amorphous InGaZnO4 of low density (5.53 g/cm³), O atom (bonded to 1 In and 2 Ga; 3.98 Å from the defect) at an O vacancy (charge +2; the missing O was bonded to 2 In and 1 Ga; nearest metals In at 2.2 Å, Ga at 2.3 Å, In at 2.4 Å, In at 3.3 Å and Ga at 3.6 Å) by r2SCAN (remark: such values missed their lab check; a learned potential made the glass) -> quadrupole coupling C_Q of ¹⁷O -4.61 MHz, field-gradient asymmetry η 0.76
amorphous In-Ga-O with In:Ga = 3:1, O atom (bonded to 3 In; 3.60 Å from the defect) at an O vacancy (charge +2; the missing O was bonded to 4 In; nearest metals In at 2.3 Å, In at 2.3 Å, In at 2.5 Å, In at 3.0 Å and In at 3.2 Å) by HSE06 on r²SCAN geometries (remark: such values missed their lab check; a learned potential made the glass; includes a lasting rearrangement of the glass) -> quadrupole coupling C_Q of ¹⁷O 4.89 MHz